crystal; symmetry; functional; result; experimental value
Cd5OS4; Cmc2_1, orthorhombic; r2SCAN+rVV10; "calculated density 5.15 g cm⁻³; ΔE vs. competing phases 38 meV/atom; atomization energy per atom 3.02 eV per atom"; -
YZrPt6 intermetallic; Fm-3m, cubic; r2SCAN; "calculated density 16.81 g cm⁻³; ΔE vs. competing phases 10 meV/atom; atomization energy per atom 6.58 eV per atom; Fermi-level density of states 0.41 per eV per atom"; -
ThSc2Mg intermetallic; P4/mmm, tetragonal; r2SCAN; "calculated density 5.57 g cm⁻³; ΔE vs. competing phases 0 meV/atom; atomization energy per atom 3.95 eV per atom; Fermi-level density of states 1.00 per eV per atom"; -
Ge2MoO5; P2_1/c, monoclinic; r2SCAN; "calculated density 3.93 g cm⁻³; ΔE vs. competing phases 176 meV/atom; atomization energy per atom 5.09 eV per atom"; -
NaAgGa6 intermetallic; P4/mmm, tetragonal; r2SCAN; "calculated density 5.73 g cm⁻³; ΔE vs. competing phases 32 meV/atom; atomization energy per atom 2.71 eV per atom; Fermi-level density of states 0.23 per eV per atom"; -
iridium antimonide IrSb; P6_3/mmc, hexagonal; r2SCAN; "calculated density 13.34 g cm⁻³; ΔE vs. competing phases 95 meV/atom; atomization energy per atom 5.07 eV per atom; Fermi-level density of states 0.45 per eV per atom"; -
La2Rh4In3; Cmce; r2SCAN; "calculated density 9.25 g cm⁻³; ΔE vs. competing phases -21 meV/atom; atomization energy per atom 4.82 eV per atom; Fermi-level density of states 0.42 per eV per atom"; -
silver gallium telluride Ag2GaTe3; Cc, monoclinic; r2SCAN+rVV10; "calculated density 6.13 g cm⁻³; ΔE vs. competing phases 52 meV/atom; atomization energy per atom 2.98 eV per atom; Fermi-level density of states 0.49 per eV per atom"; -
Ce3S4; I-43d; r2SCAN; "calculated density 5.57 g cm⁻³; ΔE vs. competing phases -2 meV/atom; atomization energy per atom 5.79 eV per atom; Fermi-level density of states 0.93 per eV per atom"; density = 5.675 g/cm³ (Th3P4 type), cohesive energy = 987.7 kcal/mol
Ti2CuIn; I4/mmm; r2SCAN; "calculated density 6.84 g cm⁻³; ΔE vs. competing phases 33 meV/atom; atomization energy per atom 4.10 eV per atom; Fermi-level density of states 0.38 per eV per atom"; -
ordered Hf0.5Zr0.5S3; Pm, monoclinic; r2SCAN+rVV10; "calculated density 4.64 g cm⁻³; ΔE vs. competing phases 0 meV/atom; atomization energy per atom 5.31 eV per atom"; -
Cu2ZnSiTe3S; P1, triclinic; r2SCAN+rVV10; "calculated density 5.54 g cm⁻³; ΔE vs. competing phases 42 meV/atom; atomization energy per atom 3.46 eV per atom"; -
Tb2SeS; R-3m; r2SCAN; "calculated density 7.86 g cm⁻³; ΔE vs. competing phases -7 meV/atom; Fermi-level density of states 0.32 per eV per atom"; -
calcium lanthanum gold silicide CaLaAuSi3; Fmmm, orthorhombic; r2SCAN; "calculated density 5.83 g cm⁻³; ΔE vs. competing phases -5 meV/atom; atomization energy per atom 4.71 eV per atom; Fermi-level density of states 0.38 per eV per atom"; -
BaCu2GeSe4; P3_121, trigonal; r2SCAN; "calculated density 5.42 g cm⁻³; ΔE vs. competing phases 6 meV/atom; atomization energy per atom 3.83 eV per atom"; BaCu2GeSe4 (trigonal, P31): density = 5.462 g/cm³ (single crystal, from X-ray cell)
rubidium lanthanum cadmium telluride RbLaCdTe3; Cmcm, orthorhombic; r2SCAN+rVV10; "calculated density 5.32 g cm⁻³; ΔE vs. competing phases -5 meV/atom; atomization energy per atom 3.66 eV per atom"; -
benitoite-type BaSi4O9; -; r2SCAN+rVV10; "calculated density 3.83 g cm⁻³; ΔE vs. competing phases -5 meV/atom; atomization energy per atom 6.52 eV per atom"; -
211 MAX phase Cr2AlC; -; r2SCAN; "calculated density 5.27 g cm⁻³; ΔE vs. competing phases -7 meV/atom; atomization energy per atom 4.68 eV per atom; Fermi-level density of states 0.43 per eV per atom"; density = 5.24 g/cm³ (theoretical density from lattice parameters)
Th2S3-type Ti2O3; Pnma, orthorhombic; r2SCAN; "calculated density 5.30 g cm⁻³; ΔE vs. competing phases -20 meV/atom; atomization energy per atom 6.74 eV per atom"; Ti2O3 (R-3c): density = 4.56 g/cm³, cohesive energy = 6.666 eV per atom
MoTeSe; P-3m1, trigonal; r2SCAN+rVV10; "calculated density 7.25 g cm⁻³; ΔE vs. competing phases 29 meV/atom; atomization energy per atom 4.24 eV per atom"; -
titanium aluminum silicide Ti2AlSi3; Amm2, orthorhombic; r2SCAN; "calculated density 3.94 g cm⁻³; ΔE vs. competing phases 7 meV/atom; atomization energy per atom 5.05 eV per atom; Fermi-level density of states 0.33 per eV per atom"; -
yttrium nickel silicide Y2Ni3Si5; Ibam, orthorhombic; r2SCAN; "calculated density 5.52 g cm⁻³; ΔE vs. competing phases -3 meV/atom; atomization energy per atom 5.36 eV per atom; Fermi-level density of states 0.25 per eV per atom"; -
B2 ScZn; Pm-3m; r2SCAN; "calculated density 4.96 g cm⁻³; atomization energy per atom 3.16 eV per atom; Fermi-level density of states 0.747 per eV per atom"; -
ZrIr intermetallic; Cmcm, orthorhombic; r2SCAN; "calculated density 12.86 g cm⁻³; ΔE vs. competing phases -124 meV/atom; atomization energy per atom 7.38 eV per atom; Fermi-level density of states 0.33 per eV per atom"; -
Sc2Mn3Fe; Cmcm; r2SCAN; "calculated density 5.38 g cm⁻³; ΔE vs. competing phases 70 meV/atom; atomization energy per atom 3.81 eV per atom; Fermi-level density of states 0.53 per eV per atom"; -
GaPSe2S2; P222, orthorhombic; r2SCAN+rVV10; "calculated density 3.34 g cm⁻³; ΔE vs. competing phases 54 meV/atom; atomization energy per atom 3.40 eV per atom"; -
In2GeTe; I-42d, tetragonal; r2SCAN+rVV10; "calculated density 5.54 g cm⁻³; ΔE vs. competing phases 6 meV/atom; atomization energy per atom 3.18 eV per atom"; -
Fe5SiO8; R3m; r2SCAN+U; "calculated density 4.97 g cm⁻³; ΔE vs. competing phases 35 meV/atom"; -
Y3ScO6; R-3; r2SCAN+rVV10; "calculated density 4.84 g cm⁻³; ΔE vs. competing phases -5 meV/atom; atomization energy per atom 7.36 eV per atom"; -
strontium niobium oxide Sr14Nb6O29; P1, triclinic; r2SCAN+rVV10; "calculated density 4.95 g cm⁻³; ΔE vs. competing phases 60 meV/atom; atomization energy per atom 6.23 eV per atom"; -
potassium palladium selenide KPd6Se2; R-3m, rhombohedral; r2SCAN; "calculated density 6.74 g cm⁻³; ΔE vs. competing phases 323 meV/atom; atomization energy per atom 3.47 eV per atom; Fermi-level density of states 0.71 per eV per atom"; -
InSiTe3; P-31m, trigonal; vdW-DF-cx; "calculated density 5.75 g cm⁻³; ΔE vs. competing phases -55 meV/atom"; -